DFT results

Compound  Symmetry  Case  Functional  Remark  Energy per atom referenced to the C2/m structure [meV per atom]
Ti5Ir  Cmmm  -  MS-B86bl  doubtful: it includes the strain energy of another functional's geometry  16.66
PdSnSe4  C2/m  started as P-1  LDA  -  0.00
CdI2-type silicon disulfide  P-3m1  -  r2SCAN+D3(BJ)  -  -131.1
fluorite-type silica  Fm-3m  -  MACE-MPA-0 (machine-learned potential)  -  924.4